Computed values

CoMnTe2 (P-3m1) by DFT (r2SCAN) -> largest atom-resolved magnetic moment 4.25 μ_B, magnetization 0.82 T, absolute spin polarisation at the Fermi level 92 %, min(E_non-FM) − E_FM 38 meV per magnetic atom
scandium iridium molybdenum oxide (Sc7IrMo8O32) (No. 12) by DFT (r2SCAN) -> cell volume per atom 11.4 Å^3/atom
BeB12H12 (No. 140) by DFT (r2SCAN) -> crystal density 0.84 g/cm³, decomposition energy (negative if stable) -99 meV/atom, cohesive energy per atom 4.45 eV per atom
Mn3Al4 (Immm) by DFT (r2SCAN) -> ΔE_f -0.18 eV per atom